Within r2SCAN+rVV10, a two-dimensional structure of In$_2$S$_3$Si (P-1) (1 layer) is found to have a CBM depth below vacuum of 2.74 eV.
The (100) surface of Zr2CoNi (P21/m) (9.8 Å film) was studied in rVV10, where its average DOS within approximately ±0.2 eV of the Fermi level equals 0.936 states/eV per atom.
Within PET-OMat-S (machine-learned potential), AgGaMg$_2$Se$_4$ (I-42m) is found to have a bulk modulus K of 46 GPa.
Hf$_2$Se$_3$Te$_3$Ti (P3m1) was studied in r2SCAN+D3(BJ), where its a-axis lattice constant equals 3.787 Å and its unit cell dimension c equals 19.48 Å.
Within r²SCAN, Fe substituting for Al (next to 8 Al, 1 Cu, 2 Ti and 1 W) in Al$_8$CuTi$_2$W (Amm2) (1 in 24) is found to have an average DOS within approximately ±0.4 eV of the Fermi level of 0.379 states/eV per atom, a spin polarization near the Fermi level of -5.87 %, a net spin magnetic moment per cell of 2.2 Bohr magnetons and a maximum atom-resolved spin moment of 2.492 Bohr magnetons.
Within PBEsol, Cu$_2$LaNi (P6$_3$/mmc) is found to have an average DOS within approximately ±0.4 eV of the Fermi level of 0.719 states/eV per atom.
Ni$_5$Sc$_4$Zr (P4/mmm) was studied in PBEsol, where its average DOS within approximately ±0.2 eV of the Fermi level equals 0.807 states/eV per atom.
Within r²SCAN, BaSrCu2Ge6 (Amm2) is found to have an average distance d$_{avg}$ from Ba to the 18 nearest atoms of 3.457 Å.
A neutral Co-on-Ru antisite (site 2 of 2) in Ru3CoNi2Al6 (I4/mmm) (24-atom cell, from the pure elements) was studied in SCAN+rVV10 (remark: doubtful: it includes the strain energy of another functional's geometry), where its ΔE$_f$ equals 0.81 eV.
Within SevenNet-l3i5 (machine-learned potential), CuNiSi$_2$Zr (I-4m2) is found to have a bulk modulus K of 161 GPa.
a MnO$_6$SrTe(11-20) slab (P312) (10.2 Å film) was studied in PBEsol, where its surface energy equals 1.22 J/m^2.
BBrO$_3$Sn$_2$ (P321) was studied in MGGAC, where its theoretical band-gap energy equals 2.86 eV.
Within r²SCAN, an AlAs$_3$Ga$_4$Sb$_2$(11-20) slab (R3m) (4.1 Å film) is found to have a surface energy of 0.48 J/m^2.
Within r²SCAN, Bi substituting for Ge in GeHf$_2$Sb (P6$_3$/mmc) (1 in 8) is found to have an a-axis lattice constant of 3.965 Å, a unit cell dimension c of 13.16 Å, a ⟨d$_{NN}$⟩ (dopant site, 6-fold coordination) of 2.884 Å and a change in cell volume per atom of 1.772 %.
an Au$_5$Cu(010) slab (Amm2) (7.1 Å film) was studied in PBEsol, where its vacuum work function equals 5.02 eV.
Within HSE06, an ordered Cd$_{0.25}$Zn$_{0.75}$Te(010) slab (Cm) (8.7 Å film) is found to have a theoretical direct band gap of 2.526 eV.
Within PBEsol, Pt substituting for Ni in AlNiRh$_2$ (Fm-3m) (1 in 8) is found to have an a-axis lattice constant of 5.910 Å, a ⟨d$_{NN}$⟩ (dopant site, 8-fold coordination) of 2.633 Å and a change in cell volume per atom of 1.480 %.
Within PBEsol, the (11-20) surface of Co2PtNiCu4 (P3m1) (6.4 Å film) is found to have a magnetic moment per atom of 0.49 μB per atom.
The (11-20) surface of Ir2CoZn (R3m) (6.7 Å film) was studied in r²SCAN, where its magnetic moment per atom equals 0.77 μB per atom.
Within HLE17, Hf$_5$MoN$_6$ (P-62m) is found to have an average DOS within approximately ±0.4 eV of the Fermi level of 0.337 states/eV per atom.
Bi substituting for Ge in Fe$_3$Ge (Fm-3m) (1 in 8) was studied in r²SCAN, where its average DOS within approximately ±0.4 eV of the Fermi level equals 0.783 states/eV per atom, its spin polarization near the Fermi level equals -51.23 %, its net spin magnetic moment per cell equals 58.11 Bohr magnetons and its maximum atom-resolved spin moment equals 2.762 Bohr magnetons.
Within r²SCAN, a CrNSiTi(11-20) slab (R3m) (7.2 Å film) is found to have a ⟨d$_{NN}$⟩ of 2.109 Å, a separation of the film's two opposite outermost atomic planes of 5.801 Å and a minimum distance between any two atoms of 1.932 Å.
A two-dimensional structure of ordered ZrS$_{1.75}$Se$_{0.25}$ (Cm) (1 layer) was studied in LDA, where its direction-averaged hole mass m$_h$ (harmonic mean) equals 0.217 m_0.
Experimentally, Cs2MoBr6 (Fm-3m) has a = 10.7 Å (cubic). Within r²SCAN, Cs2MoBr6 (Fm-3m) is found to have an a-axis lattice constant of 10.81 Å.
Experiment gives bulk Ta (Im-3m) a band gap of 0 eV (a metal, no gap). Within HSE06, a Ta(0001) slab (P6$_3$/mmc) (13.7 Å film) is found to have a theoretical band-gap energy of 0.00 eV.
AuBiIn (R-3m) was studied in PET-MAD-S 1.6 (machine-learned potential), where its minimum optical phonon frequency ω$_{min}$ at the Γ point (imaginary modes negative) equals 30.73 cm^-1.
Within LDA, neutral P on the N site in B$_2$NP (P-4m2) (64-atom cell, from the pure elements) (remark: doubtful: it includes the strain energy of another functional's geometry) is found to have a ΔE$_f$ of 1.70 eV.
a Cl$_6$RbW(11-20) slab (R-3m) (4.7 Å film) was studied in PBEsol, where its average DOS within approximately ±0.2 eV of the Fermi level equals 1.638 states/eV per atom.
Within r²SCAN, Rh$_2$Y$_3$Zn$_3$ (P-62m) is found to have an average DOS within approximately ±0.4 eV of the Fermi level of 0.712 states/eV per atom.
Co$_2$Cu$_2$Ni (I4mm) was studied in PBEsol, where its magnetic moment per atom equals 0.76 μB per atom.
Within r2SCAN+SOC, AuCuInY (F-43m) (remark: doubtful: it includes the strain energy of another functional's geometry) is found to have an E$_{form}$ of -0.57 eV atom⁻¹.
Within r2SCAN+D3(BJ), AsP$_3$S$_2$Te$_4$ (Cm) is found to have a theoretical band-gap energy of 0.47 eV.